Formula, Space group, System, Functional, Remark, Energy of formation [eV]
rhombohedral ordered In0.2Al0.8As0.8Sb0.2, "R3m, rhombohedral", "Cu_i (q = 0), 40-atom cell, from the pure elements", PET-OMat-S+D3(BJ) (machine-learned potential), -, 1.3
orthorhombic GaCsBr4, "Pnma, orthorhombic", "V_Br (q = 0) (site 1 of 3), 24-atom cell, from the pure elements", optB88-vdW, doubtful: it includes the strain energy of another functional's geometry, 2.8
monoclinic ZnTl2I4, "P21, monoclinic", "V_Tl (q = 0) (site 1 of 2), 28-atom cell, from the pure elements", DFT-LDA, doubtful: it includes the strain energy of another functional's geometry, 2.1
orthorhombic Ge3C2, "Imm2, orthorhombic", "H_i (q = 0), 30-atom cell, Ge-rich", r2SCAN meta-GGA, -, 1.5